Simulation summary

[PBEsol] HgMn3S2Te2 in R3m, no. 160: net magnetic moment μ = 1.82 μ_B/atom
[HISS] BaSrCdLaTe4 in P2/m: DOS near EF (about ±0.2 eV) = 0.459 states/eV per atom